Calculated properties

MgPd6Pb (space group Fm-3m) by r2SCAN meta-GGA -> net magnetic moment μ 0.0 Bohr magnetons per atom
NaH3F4 (space group R32) by r2SCAN meta-GGA -> net magnetic moment μ 0.0 Bohr magnetons per atom
τ-MnAl (space group No. 123) by r2SCAN meta-GGA -> net magnetic moment μ 0.0 Bohr magnetons per atom
Mo5Re3 (space group No. 229) by r2SCAN meta-GGA -> net magnetic moment μ 0.0 Bohr magnetons per atom
La4Sb3 (space group No. 220) by DFT (PBEsol) -> net magnetic moment μ 0.0 Bohr magnetons per atom
V2Si (space group No. 139) by DFT (PBE) -> net magnetic moment μ 0.0 Bohr magnetons per atom
Ti2Pd2Al (space group No. 139) by r2SCAN+rVV10 -> net magnetic moment μ 0.0 Bohr magnetons per atom
PrN2 (space group No. 139) by r2SCAN meta-GGA (remark: 4f moments left out) -> net magnetic moment μ 0.2 Bohr magnetons per atom
ScAlTe (space group P4/nmm) by DFT (PBEsol) -> net magnetic moment μ 0.0 Bohr magnetons per atom
La2Yb2Sb3 (space group No. 199) by r2SCAN meta-GGA (remark: the magnetic order is undecided) -> net magnetic moment μ 0.1 Bohr magnetons per atom
Cu8Zn15Te6 (space group No. 115) by DFT-LDA -> net magnetic moment μ 0.0 Bohr magnetons per atom
Na3AuTe (space group P4/nmm) by r2SCAN+rVV10 -> net magnetic moment μ 0.0 Bohr magnetons per atom
PbPtI6 (space group No. 149) by optB86b-vdW -> net magnetic moment μ 0.0 Bohr magnetons per atom
Li2Sb (space group F-43m) by r2SCAN meta-GGA -> net magnetic moment μ 0.0 Bohr magnetons per atom
Ca4GeS5 (space group No. 44) by HSE06 hybrid DFT -> net magnetic moment μ 0.0 Bohr magnetons per atom
HfTiOs2 (space group No. 225) by r2SCAN meta-GGA -> net magnetic moment μ 0.0 Bohr magnetons per atom